According to LDA on r²SCAN+rVV10 geometries, a free-standing brookite TiO₂(001) slab with 2 cation layers (indices in the a, b, c = 9.2, 5.4, 5.1 Å setting, adsorbate-free) (remark: not checked against measurements; the film left that phase as it relaxed, and what it became depends on the search; these methods wrongly put other TiO2 phases below rutile) has an energy relative to bulk rutile (P42/mnm) of 680.6 meV per cation.